DFT results

According to r2SCAN+rVV10, ordered RbMg0.5Hg0.5Br3 (C2/m, monoclinic) has a mean atomic volume of 30.1 Å^3/atom.